First-principles data

PBEsol gives Si: silicon with 2 B and 1 N added, and 2 Si removed, in charge state −1, structure d6d95c an energy from the start of -0.54 eV.